Computed values

MACE-MPA-0 (machine-learned potential) predicts that ZrTiSn2Se8 (space group P2/m) (remark: doubtful: it includes the strain energy of another functional's geometry) has a formation energy of -0.7 eV per atom.

optB88-vdW predicts that In5P3Bi2 (space group I-4m2) (remark: doubtful: it includes the strain energy of another functional's geometry) has a formation energy of 0.0 eV per atom.